Simulation summary

Task: estimate the r2SCAN ΔSCF result for Sr on Hf's site next to a vacancy of O in monoclinic HfO2 (P21/c) (charge -2, on the O site with 3 Hf at 2.04 to 2.14 Å, atom: Sr with 6 O at 2.28 to 2.56 Å, part of the defect) (remark: such values missed their lab check, which had only other elements).
Answer: Sr 3d BE shift referenced to the strontium-on-hafnium defect with charge -2 0.11 eV, Sr 3d BE shift due to initial-state effects, relative to the Sr-on-Hf defect at q = -2 0.36 eV and Sr 3d XPS shift due to final-state effects (referenced to strontium substituting for hafnium in the -2 charge state) -0.25 eV